Calculated properties

Q: What does DFT (r2SCAN) give for Te4Zr in P2_1/m?
A: The electronic permittivity by r2SCAN is 16.32.

Q: What does DFT (r2SCAN) give for Ru2Ge3 in Pbcn?
A: The electronic permittivity by r2SCAN is 23.07.

Task: estimate the DFT (r2SCAN) result for Mg3BN3 in P63/mmc.
Answer: electronic permittivity by r2SCAN 3.84

Task: estimate the DFT (r2SCAN) result for Nd4O4Se3 in Amm2.
Answer: electronic permittivity by r2SCAN 7.41

Q: What does DFT (r2SCAN) give for wurtz-stannite Cu2HgS4Si?
A: The electronic permittivity by r2SCAN is 8.07.

Q: What does DFT (r2SCAN) give for BeCdSe2 in Pna2_1?
A: The electronic permittivity by r2SCAN is 6.07.

Q: What does DFT (r2SCAN) give for CdMg2S2Se in Cmc2_1?
A: The electronic permittivity by r2SCAN is 4.46.

Q: What does DFT (r2SCAN) give for Cu2KS4V in Ama2?
A: The electronic permittivity by r2SCAN is 5.85.

Task: estimate the DFT (r2SCAN) result for In2S4Te in I4/m.
Answer: electronic permittivity by r2SCAN 6.95

Task: estimate the DFT (r2SCAN) result for GaLuO3 in P6_3cm.
Answer: electronic permittivity by r2SCAN 3.97

Task: estimate the DFT (r2SCAN) result for Bi4CaO9 in P2/c.
Answer: electronic permittivity by r2SCAN 5.87

Q: What does DFT (r2SCAN) give for LaAgOTe in P4/nmm?
A: The electronic permittivity by r2SCAN is 7.46.